Calculated properties

[LDA] BaTiO3 (perovskite, 8 f.u. cell, 1 Ca in place of Ba, 1 Zr in place of Ti), single SQS, relaxed to zero stress (remark: not checked against measurements): formation energy relative to 0.875 perovskite BaTiO3 + 0.125 perovskite CaZrO3 = 70.3 meV per formula unit